Computed values

Task: estimate the SevenNet-l3i5 (machine-learned potential) result for the (1 1 0) surface of Rh3Co7 in Amm2 (7.8-Å-thick slab).
Answer: surface energy 2.4 J/m2

Task: estimate the HISS result for the (1 1 0) surface of Zr4NiZn3 in P4/mmm (11.5-Å-thick slab) (remark: doubtful: it includes the strain energy of another functional's geometry).
Answer: surface energy 1.8 J/m2

Q: What does PBEsol give for the (1 0 0) surface of Au3Ag5 in I-4m2 (4.1-Å-thick slab)?
A: The surface energy is 1.2 J/m2.

Q: What does r²SCAN give for the (11-20) surface of Pt3Pd2Zn4 in P-3m1 (8.5-Å-thick slab)?
A: The surface energy is 1.5 J/m2.

Q: What does PET-OMAD-S (machine-learned potential) give for the (0 0 1) surface of IrPTe in P213 (15.1-Å-thick slab)?
A: The surface energy is 1.2 J/m2.

Task: estimate the EAM (force field) result for the (1 0 0) surface of Ni3Al2 in Fdd2 (4.2-Å-thick slab).
Answer: surface energy 1.9 J/m2

Q: What does optB88-vdW give for the (1 1 0) surface of Zr2Pt2AlBi in I-42d (6.7-Å-thick slab) (remark: doubtful: it includes the strain energy of another functional's geometry)?
A: The surface energy is 1.8 J/m2.

Q: What does r²SCAN give for the (1 0 1) surface of Y3Pd2Al in P4/mmm (9.9-Å-thick slab)?
A: The surface energy is 1.4 J/m2.